r2SCAN meta-GGA gives Sc2RuSn (F-43m) a formation energy of -0.55 eV/atom.
r2SCAN+rVV10 predicts that ordered InAs0.25P0.75 (P-43m) has a formation energy of -0.35 eV/atom.
r2SCAN+D4 gives YCBr (C2/m) a formation energy of -1.30 eV/atom.
r2SCAN meta-GGA predicts that cobalt nitride (CoN) (F-43m) has a formation energy of 0.11 eV/atom.
r2SCAN meta-GGA predicts that Fe4AlSi3 (P4/mmm) has a formation energy of -0.29 eV/atom.
r2SCANh gives LaTaO4 (Pbca) a formation energy of -3.53 eV/atom.
r2SCANh gives lambda-Ta2O5 a formation energy of -3.08 eV/atom. In the lab, Ta2O5 (phase not stated) shows a formation enthalpy of -2100 kJ/mol (298 K).
r2SCAN meta-GGA predicts that K3TaNb2(BO3)6 (P-1) has a formation energy of -2.71 eV/atom.
r2SCAN meta-GGA gives Ca3ZnO (Pm-3m) a formation energy of -1.33 eV/atom.
r2SCAN meta-GGA predicts that chalcopyrite BeSnP2 has a formation energy of -0.29 eV/atom.
r2SCAN meta-GGA predicts that TiSiC2 (P3m1) has a formation energy of -0.44 eV/atom.
r2SCAN meta-GGA predicts that CaTa2O6 (P-31m) has a formation energy of -3.25 eV/atom.